When Sn at the (10-11)[1-210] symmetric tilt grain boundary in hcp Ru (substituting for Ru, 2.53 solute atoms per nm²) is calculated with PBEsol + Landauer transport (remark: the same calculation in r2SCAN missed its lab check on pure metals' clean boundaries; may not be converged), the segregation-induced change in GB specific resistance is 0.324 fΩ m², the area-specific resistance is 0.608 fΩ m², the mean electron reflection probability is 49.5 % and the area-normalized Landauer conductance is 0.8148 ×10¹⁵ S/m².
We ran PBEsol + Landauer transport on the C-doped Σ3 (111)[1-10] coherent twin grain boundary of fcc Cu (interstitial impurity, 1.51 impurity atoms per nm²) (remark: the same calculation in r2SCAN missed its lab check on pure metals' clean boundaries; the solute hardly binds there; the solute's site lies off the boundary plane) and found that its segregation-induced change in GB specific resistance is 0.19 fΩ m², its area-specific resistance is 0.219 fΩ m², its mean electron reflection probability is 19.6 % and its area-normalized Landauer conductance is 0.8963 ×10¹⁵ S/m².
When S at the asymmetric 52.2° grain boundary (3 -4 0)/(2 -11 10) (Σ75) in bcc Mo (lowest arrangement found, 2.69 solute atoms per nm²) is calculated with PBEsol + Landauer transport (remark: the same calculation in r2SCAN missed its lab check on pure metals' clean boundaries), the segregation-induced change in GB specific resistance is 0.125 fΩ m², the area-specific resistance is 1.03 fΩ m², the mean electron reflection probability for incidence from the (3 -4 0) grain is 56.0 %, the mean electron reflection probability for incidence from the (2 -11 10) grain is 55.3 % and the area-normalized Landauer conductance is 0.5395 ×10¹⁵ S/m².